Calculated properties

Task: estimate the r²SCAN result for Ni3PtCu4 (P2/m).
Answer: V/N 11.7 Å^3/atom

Q: What does r²SCAN give for Cu₄HgSe₆Sn₂Te₂Zn (Cm, No. 8) (+1.5% strain applied along the [010] axis)?
A: The V/N is 25.4 Å^3/atom.

Task: estimate the MACE-MPA-0 (machine-learned potential) result for CeYCu4In2 (P4/mmm).
Answer: V/N 19.1 Å^3/atom

Q: What does PET-OMat-S (machine-learned potential) give for AlAs₃Ga₃P (Pmm2, No. 25)?
A: The V/N is 23.0 Å^3/atom.